Q: What does rev-vdW-DF2 give for the reaction Ir(MeCp)(cod)* → Ir(cod)* + (MeCp)* on Ir(111) precovered with 5.0 O per nm² (1.61 nm² cell, cod: 1,5-cyclooctadiene) (remark: this method missed its lab check on clean surfaces' barriers; the barrier may be too high, as the path starts above the reactants' lowest state; the saddle is mainly another motion than the bond's breaking; the clean surface's value is doubtful)?
A: The transition-state energy relative to that on the clean surface, both referenced to the gas phase is 0.03 eV.

Q: What does r2SCAN+rVV10//rev-vdW-DF2 give for the reaction CH3CH(CH2)CH3* → CH3C(CH2)CH3* + H* on Al-terminated θ-CuAl2(001) precovered with 8.2 N per nm² (1.46 nm² cell) (remark: the same calculation in rev-vdW-DF2 missed its lab check on clean surfaces' barriers; the layer has a lower arrangement that the search missed; the surface itself rearranges; the layer rearranges into a higher form than its reference, and a lower one may exist; the search may have missed a lower arrangement of the layer; may include a further rebuilding of the surface)?
A: The transition-state energy relative to that on the clean surface, both referenced to the gas phase is -0.34 eV.

Q: What does optB88-vdW//rev-vdW-DF2 give for N2O(ads) → NO(ads) + N(ads) on Ru(0001) with 0.6 nm⁻² of preadsorbed para-cymene (1.59 nm² cell, cymene: p-cymene) (remark: the same calculation in rev-vdW-DF2 missed its lab check on clean surfaces' barriers; the clean surface's value is doubtful; the clean surface's cell may differ in width)?
A: The transition-state energy relative to that on the clean surface, both referenced to the gas phase is -0.08 eV.

Q: What does r2SCAN+rVV10//rev-vdW-DF2 give for the decomposition of SiH2Cl2* to SiHCl2* + H* over silicon-terminated NiSi2(111) with preadsorbed nickel (15.6 atoms/nm²) (surface cell area 1.15 nm²) (remark: the same calculation in rev-vdW-DF2 missed its lab check on clean surfaces' barriers; it binds differently on the clean surface)?
A: The transition-state energy relative to that on the clean surface, both referenced to the gas phase is -2.30 eV.

Q: What does optB88-vdW//rev-vdW-DF2 give for the reaction Rh(acac)(cod)* → Rh(CH3C(O)CHC(CH2)O)(cod)* + H* on Rh(111) precovered with 15.9 Zn per nm² (1.57 nm² cell, acac: acetylacetonate, cod: 1,5-cyclooctadiene) (remark: the same calculation in rev-vdW-DF2 missed its lab check on clean surfaces' barriers; it binds differently on the clean surface)?
A: The transition-state energy relative to that on the clean surface, both referenced to the gas phase is 2.49 eV.

Task: estimate the optB88-vdW//rev-vdW-DF2 result for the reaction CO2* → CO* + O* on Ni/Si-terminated NiSi(111) precovered with 8.6 CO per nm² (1.16 nm² cell) (remark: the same calculation in rev-vdW-DF2 missed its lab check on clean surfaces' barriers).
Answer: transition-state energy relative to that on the clean surface, both referenced to the gas phase 0.35 eV

Q: What does rev-vdW-DF2 give for Al(CH3)Cl2* → Al(CH3)Cl* + Cl* on Al-precovered Al/Co-terminated CoAl(110) (13.2 Al/nm²) (surface cell area 0.91 nm²) (remark: this method missed its lab check on clean surfaces' barriers; the saddle has no imaginary mode on a rigid slab; the clean surface was searched harder than the layer; a reactant or product has no intact minimum; the clean surface's value is doubtful; further bonds break past the saddle)?
A: The transition-state energy relative to that on the clean surface, both referenced to the gas phase is -0.05 eV.

Q: What does optB88-vdW//rev-vdW-DF2 give for the reaction TiI4* → TiI3* + I* on Si-terminated C54-TiSi2(111) precovered with 5.9 I per nm² (surface cell area 1.36 nm²) (remark: the same calculation in rev-vdW-DF2 missed its lab check on clean surfaces' barriers; the layer has a lower arrangement that the search missed; the surface itself rearranges; only an estimate, as no saddle converged; it binds differently on the clean surface; the clean surface's value is doubtful)?
A: The transition-state energy relative to that on the clean surface, both referenced to the gas phase is 3.51 eV.

Task: estimate the optB88-vdW//rev-vdW-DF2 result for the reaction NiCl2* + Si* → NiCl* + SiCl* on Ni-terminated δ-Ni2Si(100) (axes b < a < c) precovered with 13.4 Si per nm² (surface cell area 1.05 nm²) (remark: the same calculation in rev-vdW-DF2 missed its lab check on clean surfaces' barriers; the clean surface's value is doubtful; the barrier may be too low, as DFT didn't follow the whole path).
Answer: transition-state energy relative to that on the clean surface, both referenced to the gas phase 0.66 eV

Task: estimate the RPBE//rev-vdW-DF2 result for the decomposition of SiH2Cl2* to SiH2Cl* + Cl* over silicon-terminated NbSi2(10-12) with preadsorbed bromine (6.5 atoms/nm²) (surface cell area 1.53 nm²) (remark: the surface itself rearranges; the layer rearranges into a higher form than its reference, and a lower one may exist; only an estimate, as no saddle converged; it binds differently on the clean surface).
Answer: transition-state energy relative to that on the clean surface, both referenced to the gas phase 2.04 eV

Task: estimate the optB88-vdW//rev-vdW-DF2 result for the reaction SiCl4* → SiCl3* + Cl* on Ru/Si-terminated CsCl-type RuSi(110) precovered with 16.5 Ru per nm² (0.97 nm² cell) (remark: the same calculation in rev-vdW-DF2 missed its lab check on clean surfaces' barriers; the program warned about an electronic state; the saddle is mainly another motion than the bond's breaking; it binds differently on the clean surface; DFT didn't follow the whole path; the clean surface's value is doubtful; further bonds break past the saddle).
Answer: transition-state energy relative to that on the clean surface, both referenced to the gas phase -0.87 eV

Q: What does RPBE//rev-vdW-DF2 give for the decomposition of SiH3CH3* to SiH2CH3* + H* over silicon-terminated Mo3Si(110) with preadsorbed oxygen (17.0 atoms/nm²) (surface cell area 1.35 nm²) (remark: the layer has a lower arrangement that the search missed; the surface itself rearranges; counts from the reactant's rearranged layer; the top may be too high, as its layer is in a higher form than the reactant's; the search may have missed a lower arrangement of the layer; may include a further rebuilding of the surface; it binds differently on the clean surface)?
A: The transition-state energy relative to that on the clean surface, both referenced to the gas phase is 2.03 eV.